According to PBE0-D3(BJ)//ωB97X-D3(BJ), the gas-phase dissociative electron attachment e⁻ + AlMe(OAc) → Al(OAc) + CH3⁻ (remark: not checked against measurements) has a thermochemical threshold energy at 0 K of 2.04 eV.
According to PBEsol on r2SCAN geometries, Na interstitial in a-CaMgSi2O6 (EF = Eg/2 above the VBM) (remark: not checked against measurements; a learned potential made the glass) has a most stable charge state of 1 e.
At the r2SCAN+rVV10 level, Ca/Zr co-substituted wurtzite GaN with cation-site fractions of 16.7% Ca and 16.7% Zr (no applied stress, one SQS realization with cell contents Ga32Ca8Zr8N48, uniformly poled (one domain)) shows a clamped-ion piezoelectric constant e33 of -0.82 C/m², an internal-strain part of the piezoelectric constant e33 of 2.31 C/m² and a clamped-ion elastic constant C33 of 348 GPa.
According to ωB97M-V/SMD//B3LYP-D4, the aqueous oxidation of the Si-Si bond of SiH2(OH)-SiH2F (a cluster model of silicon) by H2O2 (3 further explicit waters, etchant at 1 mol/L, multistep oxidation) (remark: this method missed its lab check) has a Gibbs energy of the reactant complex relative to the separated reactants (25 °C) of 16.2 kJ/mol, a Gibbs energy of the intermediate relative to the separated reactants (with the bond whole, 25 °C) of 31.6 kJ/mol, a Gibbs energy of the second transition state relative to the separated reactants (Si-O forms, Si-Si breaks, O-O breaks and 2 H transfers, 25 °C) of 68.0 kJ/mol and a Gibbs energy of the product complex relative to the separated reactants (25 °C) of -555.0 kJ/mol.